{"formula": "(101̄0) Zn₂Sc surface", "sg": "P6₃/mmc", "case": "d_slab = 9.0 Å", "xc": "r2SCAN", "work function φ [eV]": 3.45}
{"formula": "(100) Ga₂MgGeN₄ surface", "sg": "I4̄2m", "case": "d_slab = 11.4 Å", "xc": "HSE06", "calculated band gap Eg [eV]": 0.97}
{"formula": "Nb₂YGdO₈", "sg": "I4̄m2", "xc": "r2SCAN", "net magnetic moment μ [μB/atom]": 0.58}
{"formula": "ZnCuPt₂", "sg": "P4/mmm", "case": "Ga substitutional on Zn, 1 of 8 replaced", "xc": "PBEsol", "remark": "doubtful: the average over energy may be far from the value at the Fermi level itself, and can even change the other way", "near-Fermi-level density of states (DOS, window half-width ≈ 0.4 eV) [states/eV per atom]": 0.536}